DFT results

* Ni$_3$Gd in R$\bar{3}$m: DFT (r2SCAN) total magnetic moment per atom 1.64 μB per atom [measured: saturation moment per atom = 1.64 μB (probably not fully saturated)]